Computed values

We ran DFT (PBE) on the (100) SnSi2C3 surface (space group #44) (6.5 Å film) and found that its surface energy per unit area is 2.3 J m⁻².
When the (100) MoGeSi surface (space group #62) (12.4 Å film) is calculated with MACE-MPA-0 (machine-learned potential), the surface energy per unit area is 1.8 J m⁻².
When the (001) β-ruthenium tetraphosphide surface (space group #2) (4.7 Å film) is calculated with MACE-MPA-0 (machine-learned potential), the surface energy per unit area is 1.3 J m⁻².
When the (11-20) surface of Pb5S4Te (space group R-3m) (4.3 Å film) is calculated with DFT (PBE), the surface energy per unit area is 0.2 J m⁻².
We ran MACE-MPA-0+D3(BJ) (machine-learned potential) on the (010) BaPSe3 surface (space group #14) (4.1 Å film) and found that its surface energy per unit area is 0.5 J m⁻².
When the (100) Ge2SiC surface (space group #31) (9.3 Å film) is calculated with DFT-LDA (remark: doubtful: it includes the strain energy of another functional's geometry), the surface energy per unit area is 1.5 J m⁻².
When the (001) surface of WCr2Si6 (space group C222) (12.8 Å film) is calculated with DFT (PBE) (remark: doubtful: it includes the strain energy of another functional's geometry), the surface energy per unit area is 1.9 J m⁻².
We ran PET-OMat-S (machine-learned potential) on the (001) face of wulfenite (lead molybdate) (12.0 Å film) and found that its surface energy per unit area is 0.2 J m⁻².
When the (010) ZnHgBeTe3 surface (space group #8) (8.5 Å film) is calculated with PBE+D3(BJ) (remark: doubtful: it includes the strain energy of another functional's geometry), the surface energy per unit area is 0.5 J m⁻².
When the (001) PdCoFe2 surface (space group #63) (4.0 Å film) is calculated with EAM (force field), the surface energy per unit area is 1.7 J m⁻².
We ran PET-OMat-S (machine-learned potential) on the (100) NiCoFe surface (space group #12) (6.0 Å film) and found that its surface energy per unit area is 2.0 J m⁻².
We ran r2SCAN meta-GGA on the (010) Mo3Ta2 surface (space group #69) (9.2 Å film) (remark: doubtful: it includes the strain energy of another functional's geometry) and found that its surface energy per unit area is 2.8 J m⁻².
When the (100) MoTaN surface (space group #129) (7.7 Å film) is calculated with MACE-MPA-0 (machine-learned potential), the surface energy per unit area is 2.7 J m⁻².
We ran DFT-LDA on the (100) orthorhombic platinum silicide surface (space group #62) (11.3 Å film) (remark: doubtful: it includes the strain energy of another functional's geometry) and found that its surface energy per unit area is 1.9 J m⁻².
When the (11-20) surface of ZnSnN2 (space group P-6m2) (7.3 Å film) is calculated with DFT (PBEsol), the surface energy per unit area is 1.0 J m⁻².
We ran DFT (PBE) on the (11-20) Ga2NP surface (space group #156) (7.0 Å film) (remark: doubtful: it includes the strain energy of another functional's geometry) and found that its surface energy per unit area is 0.3 J m⁻².
When the (010) α-lead fluoride surface (space group #62) (7.7 Å film) is calculated with PBE+rVV10L (remark: doubtful: it includes the strain energy of another functional's geometry), the surface energy per unit area is 0.4 J m⁻².
We ran DFT (PBEsol) on the (110) Pb3S2Se surface (space group #139) (6.0 Å film) and found that its surface energy per unit area is 0.2 J m⁻².
When the (110) surface of B2 CoFe (space group Pm-3m) (9.9 Å film) is calculated with DFT-LDA (remark: doubtful: it includes the strain energy of another functional's geometry), the surface energy per unit area is 3.1 J m⁻².
We ran PET-OMat-S (machine-learned potential) on the (010) nickel monosilicide surface (space group #59) (8.2 Å film) and found that its surface energy per unit area is 1.7 J m⁻².
We ran DFT (PBE) on the (11-20) surface of Cs2PtC2 (space group P-3m1) (8.6 Å film) and found that its surface energy per unit area is 0.3 J m⁻².
We ran DFT (PBEsol) on the (110) surface of CoNi2Cu (space group Pmm2) (8.0 Å film) and found that its surface energy per unit area is 2.1 J m⁻².
We ran WC on the (100) lutetium nickel borocarbide surface (space group #139) (6.8 Å film) (remark: doubtful: it includes the strain energy of another functional's geometry) and found that its surface energy per unit area is 2.6 J m⁻².
When the (100) VTiO4 surface (space group #113) (4.6 Å film) is calculated with MACE-MPA-0 (machine-learned potential), the surface energy per unit area is 0.7 J m⁻².
When the (001) surface of karrooite (MgTi2O5) (space group Cmcm) (5.1 Å film) is calculated with rigid-ion Morse (force field), the surface energy per unit area is 1.4 J m⁻².
When the (10-11) surface of IrCo6 (space group R-3) (12.5 Å film) is calculated with DFT (PBEsol), the surface energy per unit area is 2.9 J m⁻².
When the (010) surface of orthorhombic MgSiN2 (space group Pna21) (13.0 Å film) is calculated with PBE+D3(BJ) (remark: doubtful: it includes the strain energy of another functional's geometry), the surface energy per unit area is 2.4 J m⁻².
We ran PW91 on the (11-20) surface of wurtzite MgSe (space group P63mc) (6.3 Å film) and found that its surface energy per unit area is 0.5 J m⁻².
When the (001) surface of InAs (space group Pa-3) (7.5 Å film) is calculated with DFT (PBEsol) (remark: doubtful: it includes the strain energy of another functional's geometry), the surface energy per unit area is 0.3 J m⁻². Experimentally, InAs (F-43m) has a surface energy of 0.43 J/m² (single crystal, (110) face, indentation).
We ran DFT (PBE) on the (10-10) ordered Ta0.5Nb0.5N surface (space group #164) (5.0 Å film) (remark: doubtful: it includes the strain energy of another functional's geometry) and found that its surface energy per unit area is 2.1 J m⁻².
When the (100) Cu3BrI2 surface (space group #44) (4.2 Å film) is calculated with PET-OMAD-S (machine-learned potential), the surface energy per unit area is 0.1 J m⁻².
We ran WC on the (10-10) AgAu surface (space group #166) (4.2 Å film) (remark: doubtful: it includes the strain energy of another functional's geometry) and found that its surface energy per unit area is 1.1 J m⁻².